Simulation summary

Al2Ga2Ba (space group I4/mmm, no. 139) by DFT-r2SCAN -> electronic density of states at the Fermi level N(E_F) 0.25 per eV per atom